We ran DSH on AgAlSiO4 [I-4] and found that its calculated band-gap energy is 6.06 eV.
We ran vdW-DF3-opt2 on Ti5S2Se6Te2 [P3m1] (+2% biaxial strain in the (0001) plane, other dimensions held) and found that its calculated band-gap energy is 0.00 eV.
When VSb2 [I4/mcm, No. 140] (-2% biaxial strain in the (110) plane) is calculated with HISS, the calculated band-gap energy is 0.00 eV.
We ran hybrid DFT (HSE06) on FrLiHgTe2 [I-4m2] and found that its calculated band-gap energy is 1.38 eV.
When PtAu [P4/mmm, No. 123] (1 + 1 superlattice) is calculated with r²SCAN+SOC, the calculated band-gap energy is 0.00 eV. Experimentally, Au0.5Pt0.5 (alloy) has a band gap of 0 eV (metallic, no gap).
When Zn2Pb2SnS5 [R3m, No. 160] is calculated with hybrid DFT (HSE06), the calculated band-gap energy is 0.33 eV.
We ran HSEsol on HgZn3Se2Te2 [R3m, No. 160] and found that its calculated band-gap energy is 0.44 eV.
When KNa2As [Fm-3m, No. 225] is calculated with hybrid DFT (HSE06), the calculated band-gap energy is 1.22 eV.
When NaNO2 [Imm2, No. 44] is calculated with hybrid DFT (HSE06), the calculated band-gap energy is 4.48 eV. In the lab, NaNO2 (Imm2) shows an optical gap of 3.14 eV (single crystal, 298 K, approximate, optical absorption edge).
We ran DFT (LDA) on K2AgSb [Cmcm, No. 63] (-1.5% uniaxial strain along [100]) and found that its calculated band-gap energy is 1.02 eV.
When CuAgSn [P4/nmm] is calculated with hybrid DFT (HSE06), the calculated band-gap energy is 0.00 eV.
When CsMg2Cd2P3 [P4mm] (on the lattice of CsMg2Cd2As3) is calculated with M05-2X, the calculated band-gap energy is 3.72 eV.
We ran PBE0 on SrPtSeO6 [P312, No. 149] (on the lattice of SrPtWO6) and found that its calculated band-gap energy is 4.25 eV.
When SiGe [P-3m1, No. 164] (+1.5% biaxial strain in the (0001) plane, other dimensions held) is calculated with hybrid DFT (HSE06), the calculated band-gap energy is 0.60 eV. Experimentally, Si0.5Ge0.5 (alloy, amorphous) has an optical gap of 1.45 eV (film, hydrogenated a-Si,Ge:H, about 50 at.% Ge, glow discharge, Tauc plot).
We ran QSGW on ZrPtS2Se2 [P3m1, No. 156] (on the lattice of TiPtS2Se2) and found that its calculated band-gap energy is 0.70 eV.
When Mg3BN3 [P4/mmm, No. 123] (-1% biaxial strain in the (001) plane) is calculated with DFT (PBEsol), the calculated band-gap energy is 0.28 eV.